Neutral Pb on the In site in a sheet of indium lead fluoride (In2PbF4) (28-atom cell) was studied in PBEsol (remark: doubtful), where its work function equals 2.75 eV.